First-principles data

- Tl2AgBiF6 [C2/m, No. 12]: r2SCAN meta-GGA electrons per atom (filled shells, Tl 6s) 1.9, band centre from the valence band top (filled shells, Tl 6s) -3.66 eV, electrons per atom (filled shells, Tl 6p) 0.4, band centre from the valence band top (filled shells, Tl 6p) -4.29 eV, electrons per atom (filled shells, Ag 4d) 9.9, band centre from the valence band top (filled shells, Ag 4d) -1.19 eV
- Heusler Co2FeSn [Fm-3m]: r2SCAN meta-GGA electrons per atom (filled shells, Co 3d) 7.9, band centre from the Fermi level (filled shells, Co 3d) -2.53 eV, electrons per atom (filled shells, Fe 3d) 6.6, band centre from the Fermi level (filled shells, Fe 3d) -3.76 eV, electrons per atom (filled shells, Sn 5s) 1.4, band centre from the Fermi level (filled shells, Sn 5s) -9.14 eV
- La2MnRh3P4 [P-4m2, No. 115]: r2SCAN meta-GGA electrons per atom (filled shells, Rh 4d) 8.3, band centre from the Fermi level (filled shells, Rh 4d) -3.15 eV, electrons per atom (filled shells, P 3p) 3.6, band centre from the Fermi level (filled shells, P 3p) -4.21 eV
- ScCuZn11 [C2/m]: r2SCAN meta-GGA electrons per atom (filled shells, Sc 3d) 2.4, band centre from the Fermi level (filled shells, Sc 3d) -1.52 eV, electrons per atom (filled shells, Cu 3d) 9.8, band centre from the Fermi level (filled shells, Cu 3d) -3.55 eV, electrons per atom (filled shells, Zn 3d) 10, band centre from the Fermi level (filled shells, Zn 3d) -7.77 eV
- V2Rh3In [P4/mmm, No. 123]: r2SCAN meta-GGA electrons per atom (filled shells, V 3d) 3.7, band centre from the Fermi level (filled shells, V 3d) -2.33 eV, electrons per atom (filled shells, Rh 4d) 8.3, band centre from the Fermi level (filled shells, Rh 4d) -3.13 eV, electrons per atom (filled shells, In 5s) 1.0, band centre from the Fermi level (filled shells, In 5s) -6.89 eV
- Ta4GaC2P [P-6m2]: r2SCAN meta-GGA electrons per atom (filled shells, C 2p) 3.3, band centre from the Fermi level (filled shells, C 2p) -5.39 eV, electrons per atom (filled shells, P 3p) 3.7, band centre from the Fermi level (filled shells, P 3p) -4.77 eV
- Y4Cu5Zn3 [Pm]: r2SCAN meta-GGA electrons per atom (filled shells, Y 4d) 2.4, band centre from the Fermi level (filled shells, Y 4d) -2.12 eV, electrons per atom (filled shells, Cu 3d) 9.7, band centre from the Fermi level (filled shells, Cu 3d) -3.22 eV, electrons per atom (filled shells, Zn 3d) 9.9, band centre from the Fermi level (filled shells, Zn 3d) -7.34 eV
- Ba7Pd2In2 [Cmmm, No. 65]: r2SCAN meta-GGA electrons per atom (filled shells, Ba 5p) 6.0, band centre from the Fermi level (filled shells, Ba 5p) -14.45 eV, electrons per atom (filled shells, Pd 4d) 9.7, band centre from the Fermi level (filled shells, Pd 4d) -3.01 eV, electrons per atom (filled shells, In 5s) 1.6, band centre from the Fermi level (filled shells, In 5s) -5.03 eV
- Mg2RhIn [P63/mmc, No. 194]: r2SCAN meta-GGA electrons per atom (filled shells, Rh 4d) 8.8, band centre from the Fermi level (filled shells, Rh 4d) -2.20 eV, electrons per atom (filled shells, In 5s) 1.4, band centre from the Fermi level (filled shells, In 5s) -5.89 eV, electrons per atom (filled shells, In 5p) 2.7, band centre from the Fermi level (filled shells, In 5p) -2.80 eV
- C26H31N3O6 [P1, No. 1]: r2SCAN+rVV10 electrons per atom (filled shells, N 2p) 3.5, band centre from the valence band top (filled shells, N 2p) -5.53 eV
- Ti4N3 [Cmmm, No. 65]: r2SCAN meta-GGA electrons per atom (filled shells, Ti 3d) 2.6, band centre from the Fermi level (filled shells, Ti 3d) -3.14 eV, electrons per atom (filled shells, N 2p) 4.2, band centre from the Fermi level (filled shells, N 2p) -5.62 eV
- CsOsCl6 [R-3m, No. 166]: r2SCAN+rVV10 electrons per atom (filled shells, Cs 5p) 6.0, band centre from the valence band top (filled shells, Cs 5p) -6.28 eV, electrons per atom (filled shells, Os 5d) 5.7, band centre from the valence band top (filled shells, Os 5d) -3.60 eV, electrons per atom (filled shells, Cl 3p) 5.4, band centre from the valence band top (filled shells, Cl 3p) -1.95 eV
- C4H10N4O2 [C2/c, No. 15]: r2SCAN+rVV10 electrons per atom (filled shells, C 2p) 3.0, band centre from the valence band top (filled shells, C 2p) -5.52 eV, electrons per atom (filled shells, H 1s) 0.6, band centre from the valence band top (filled shells, H 1s) -5.49 eV, electrons per atom (filled shells, O 2p) 4.4, band centre from the valence band top (filled shells, O 2p) -3.49 eV
- Sr4LaIn5 [P4/mmm, No. 123]: r2SCAN meta-GGA electrons per atom (filled shells, In 5p) 2.5, band centre from the Fermi level (filled shells, In 5p) -1.26 eV
- Co4Ni3Pt [Pmma, No. 51]: r2SCAN meta-GGA electrons per atom (filled shells, Co 3d) 7.7, band centre from the Fermi level (filled shells, Co 3d) -3.03 eV, electrons per atom (filled shells, Ni 3d) 8.8, band centre from the Fermi level (filled shells, Ni 3d) -2.36 eV, electrons per atom (filled shells, Pt 5d) 9.0, band centre from the Fermi level (filled shells, Pt 5d) -4.35 eV
- Cr3PdN [P-4m2, No. 115]: r2SCAN meta-GGA electrons per atom (filled shells, Cr 3d) 4.8, band centre from the Fermi level (filled shells, Cr 3d) -2.02 eV, electrons per atom (filled shells, Pd 4d) 9.3, band centre from the Fermi level (filled shells, Pd 4d) -3.13 eV, electrons per atom (filled shells, N 2p) 4.3, band centre from the Fermi level (filled shells, N 2p) -5.60 eV
- V5W2Ir [I4/mmm, No. 139]: r2SCAN meta-GGA electrons per atom (filled shells, V 3d) 3.9, band centre from the Fermi level (filled shells, V 3d) -1.87 eV, electrons per atom (filled shells, W 5d) 5.1, band centre from the Fermi level (filled shells, W 5d) -2.48 eV, electrons per atom (filled shells, Ir 5d) 7.8, band centre from the Fermi level (filled shells, Ir 5d) -4.12 eV
- Sc3MnRh4 [R-3m, No. 166]: r2SCAN meta-GGA electrons per atom (filled shells, Sc 3d) 1.8, band centre from the Fermi level (filled shells, Sc 3d) -2.63 eV, electrons per atom (filled shells, Mn 3d) 5.4, band centre from the Fermi level (filled shells, Mn 3d) -3.00 eV, electrons per atom (filled shells, Rh 4d) 8.5, band centre from the Fermi level (filled shells, Rh 4d) -2.68 eV
- AgTe3 [I4/mmm, No. 139]: r2SCAN+rVV10 electrons per atom (filled shells, Ag 4d) 9.9, band centre from the Fermi level (filled shells, Ag 4d) -4.36 eV, electrons per atom (filled shells, Te 5s) 1.9, band centre from the Fermi level (filled shells, Te 5s) -11.65 eV, electrons per atom (filled shells, Te 5p) 4.2, band centre from the Fermi level (filled shells, Te 5p) -3.42 eV
- La3PtO7 [Cmcm]: r2SCAN meta-GGA electrons per atom (filled shells, O 2p) 4.7, band centre from the Fermi level (filled shells, O 2p) -2.27 eV
- BiPaCl2F6 [Pmmn, No. 59]: r2SCAN+rVV10 electrons per atom (filled shells, Pa 5f) 1.3, band centre from the valence band top (filled shells, Pa 5f) -3.74 eV, electrons per atom (filled shells, Cl 3p) 5.4, band centre from the valence band top (filled shells, Cl 3p) -0.69 eV, electrons per atom (filled shells, F 2p) 5.4, band centre from the valence band top (filled shells, F 2p) -3.76 eV
- CsKUCl6 [P-31c]: r2SCAN+U electrons per atom (filled shells, Cs 5p) 6.0, band centre from the valence band top (filled shells, Cs 5p) -7.18 eV, electrons per atom (filled shells, K 3p) 6.0, band centre from the valence band top (filled shells, K 3p) -12.40 eV, electrons per atom (filled shells, U 6d) 2.1, electrons per atom (filled shells, U 5f) 2.7
- C7H7CuINO [P212121, No. 19]: r2SCAN+rVV10 electrons per atom (filled shells, N 2p) 3.2, band centre from the valence band top (filled shells, N 2p) -5.91 eV, electrons per atom (filled shells, H 1s) 0.6, band centre from the valence band top (filled shells, H 1s) -6.97 eV, electrons per atom (filled shells, Cu 3d) 9.8, band centre from the valence band top (filled shells, Cu 3d) -1.56 eV
- Ca2AgZn3Sn4 [P-4m2, No. 115]: r2SCAN meta-GGA electrons per atom (filled shells, Ag 4d) 9.8, band centre from the Fermi level (filled shells, Ag 4d) -5.22 eV, electrons per atom (filled shells, Zn 3d) 10, band centre from the Fermi level (filled shells, Zn 3d) -7.82 eV, electrons per atom (filled shells, Sn 5s) 1.7, band centre from the Fermi level (filled shells, Sn 5s) -7.53 eV
- Nb3Zn3N [Fd-3m, No. 227]: r2SCAN meta-GGA electrons per atom (filled shells, Nb 4d) 4.3, band centre from the Fermi level (filled shells, Nb 4d) -2.46 eV, electrons per atom (filled shells, Zn 3d) 9.9, band centre from the Fermi level (filled shells, Zn 3d) -7.49 eV, electrons per atom (filled shells, N 2p) 4.0, band centre from the Fermi level (filled shells, N 2p) -5.94 eV
- PbSnCl4 [P21/c, No. 14]: r2SCAN+rVV10 electrons per atom (filled shells, Pb 6s) 2.0, band centre from the valence band top (filled shells, Pb 6s) -6.86 eV, electrons per atom (filled shells, Pb 6p) 1.2, electrons per atom (filled shells, Sn 5s) 1.9, band centre from the valence band top (filled shells, Sn 5s) -4.77 eV, electrons per atom (filled shells, Sn 5p) 1.3
- Hf4MoPd3 [P4/mmm, No. 123]: r2SCAN meta-GGA electrons per atom (filled shells, Hf 5d) 2.9, band centre from the Fermi level (filled shells, Hf 5d) -2.46 eV, electrons per atom (filled shells, Mo 4d) 5.5, band centre from the Fermi level (filled shells, Mo 4d) -1.68 eV, electrons per atom (filled shells, Pd 4d) 9.2, band centre from the Fermi level (filled shells, Pd 4d) -3.99 eV
- Mn6FeZnN2 [P4/mmm, No. 123]: r2SCAN meta-GGA electrons per atom (filled shells, N 2p) 4.4, band centre from the Fermi level (filled shells, N 2p) -6.65 eV
- Sc2Fe5SiB2 [Pbam, No. 55]: r2SCAN meta-GGA electrons per atom (filled shells, Sc 3d) 2.0, band centre from the Fermi level (filled shells, Sc 3d) -2.32 eV, electrons per atom (filled shells, Fe 3d) 6.9, band centre from the Fermi level (filled shells, Fe 3d) -2.26 eV, electrons per atom (filled shells, Si 3p) 3.1, band centre from the Fermi level (filled shells, Si 3p) -4.11 eV
- infinite-layer LaNiO2: r2SCAN+U electrons per atom (filled shells, La 5d) 1.3, band centre from the Fermi level (filled shells, La 5d) -4.62 eV, electrons per atom (filled shells, La 4f) 0.2, band centre from the Fermi level (filled shells, La 4f) -3.70 eV, electrons per atom (filled shells, Ni 3d) 8.6, band centre from the Fermi level (filled shells, Ni 3d) -2.63 eV
- ordered NaCuTe0.5Se0.5 [P-6m2, No. 187]: r2SCAN meta-GGA electrons per atom (filled shells, Cu 3d) 9.8, band centre from the valence band top (filled shells, Cu 3d) -2.78 eV, electrons per atom (filled shells, Te 5s) 1.8, band centre from the valence band top (filled shells, Te 5s) -12.11 eV, electrons per atom (filled shells, Te 5p) 5.0, band centre from the valence band top (filled shells, Te 5p) -3.58 eV
- AuGaTe2 [Ibam]: r2SCAN+rVV10 electrons per atom (filled shells, Au 5d) 9.8, band centre from the Fermi level (filled shells, Au 5d) -3.30 eV, electrons per atom (filled shells, Ga 4s) 1.2, band centre from the Fermi level (filled shells, Ga 4s) -6.84 eV, electrons per atom (filled shells, Ga 4p) 1.9, electrons per atom (filled shells, Te 5s) 1.7